Simulation summary

lithium manganese nitride (Li2MnN2) in P-3m1, No. 164, C_N, sublattice concentration 1/18 | GGA-PBEsol | net spin moment of the cell 26 μB | largest spin moment on one atom 2.463 μB
hexagonal sodium antimonide in P63/mmc, No. 194, neutral Vac_Na (11-fold site), 24-atom simulation cell | LDA (remark: doubtful) | net spin moment of the cell 0.000 μB | largest spin moment on one atom 0.000 μB
yttrium scandium indium nitride (YScInN3) in P3m1, No. 156, neutral Vac_Sc (site 2 of 2), 36-atom simulation cell | PW91 (remark: doubtful: the moment doesn't fit the electron count, so bands are partly filled on this k-mesh) | net spin moment of the cell 2.225 μB | largest spin moment on one atom 0.290 μB
ordered Mg0.4Zn0.6S in R3m, No. 160, Sb_Mg (site 2 of 2), sublattice concentration 1/8 | GGA-PBEsol | net spin moment of the cell 1 μB | largest spin moment on one atom 0.201 μB